Simulation summary

According to PBEsol+D3(BJ), rhombohedral AgBiS2 (R-3m, no. 166) has a computed band gap of 0.31 eV. When AgBiS2 (phase not stated) is measured, the optical gap is 0.9 eV (reflectivity).
At the GW (G0W0 from HSE06) level, monoclinic NaGaCl3Br (Cm, no. 8) (uniaxial [010] strain of -1.2%) shows a computed band gap of 7.26 eV.